orthorhombic hafnium oxide (Pca2_1, orthorhombic), Zr on the Hf site next to a missing Hf atom (ZrHf–VHf)
functional: HSE06
remark: Zr_Hf–v_Hf(0) has rearranged away from the named sites; the host may rearrange around Zr_Hf–v_Hf(0); Zr_Hf–v_Hf can rearrange into a lower defect; v_Hf(0) can rearrange into a lower defect; the host may rearrange around v_Hf(0); v_Hf can rearrange into a lower defect
binding energy (positive if they attract) (Fermi level at the host's own trapped hole's level): 0.04 eV
binding energy (positive if they attract) (between neutral defects): 0.04 eV